Simulation summary

Pb5Bi3 [I4/mcm], (100) surface; r²SCAN+rVV10; surface energy 0.46 J/m2
monoclinic Nb₁₀C₇ [C2/m], (151) face; r2SCAN meta-GGA; surface energy 2.07 J/m2
tetragonal Pr₂NdSi₂ [P4/mbm], (001) face; r2SCAN meta-GGA; surface energy 1.13 J/m2
rhombohedral TiV₂C₂ [R3̄m], (011̄8) face; r2SCAN meta-GGA; surface energy 2.48 J/m2
monoclinic Co4Al13 [C2/m], (20-1) surface, no spin; r2SCAN meta-GGA; surface energy 1.53 J/m2
tetragonal Ag₂CuSbTe₄ [I4̄2m], (103) face; r²SCAN+rVV10; surface energy 0.41 J/m2
tetragonal Ag₂BeGeSe₄ [I4̄2m], (101) face; r²SCAN+rVV10 (remark: perhaps lowered by a distortion); surface energy 0.53 J/m2
triclinic Cd₈Al₈Sb₈Te₇Se [P1], (011) face; r2SCAN meta-GGA; surface energy 0.55 J/m2
orthorhombic Hg₃TeS₂ [Imm2], (112) face; r²SCAN+rVV10; surface energy 0.34 J/m2
tetragonal Tl₂ZnSnTe₄ [I4̄2m], (110) face; r2SCAN meta-GGA; surface energy 0.16 J/m2
orthorhombic YPdAg [Pmma], (110) face; r2SCAN meta-GGA (remark: perhaps lowered by a distortion); surface energy 0.97 J/m2
monoclinic Zr₂CuSi₂ [C2/m], (101̄) face; r2SCAN meta-GGA; surface energy 2.00 J/m2
trigonal Bi₄As₂Te₃ [P3̄m1], (0001) face; r²SCAN+rVV10; surface energy 0.16 J/m2
Tb2MgGe2 [P4/mbm], (211) surface; DFT (PBEsol); surface energy 1.32 J/m2
chalcopyrite AgGaS₂, (211) face; r2SCAN meta-GGA; surface energy 0.56 J/m2
monoclinic SrAl₄O₇ [C2/c], (100) face; r²SCAN+rVV10; surface energy 1.78 J/m2
cubic Laves phase NdIr₂, (211) face; DFT (PBEsol); surface energy 2.13 J/m2
orthorhombic Ni₅Zn [Cmmm], (131) face; r2SCAN meta-GGA; surface energy 1.93 J/m2
tetragonal Pt₄Si [P4/nmm], (113) face; r2SCAN meta-GGA; surface energy 1.65 J/m2
tetragonal WPt [P4/mmm], (201) face; r2SCAN meta-GGA; surface energy 2.66 J/m2
monoclinic PdGe₂Si₂₁O₄₈ [C2], (100) face; r2SCAN meta-GGA; surface energy 1.91 J/m2
orthorhombic K₂Zn₃S₄ [Ibam], (001) face; r²SCAN+rVV10 (remark: may be polar); surface energy 1.18 J/m2
orthorhombic YCu₄Si₂ [Cmmm], (111) face; r2SCAN meta-GGA; surface energy 1.58 J/m2
triclinic Ca₇Mn(O₂)₈ [P1], (011) face; r2SCAN meta-GGA; surface energy 0.75 J/m2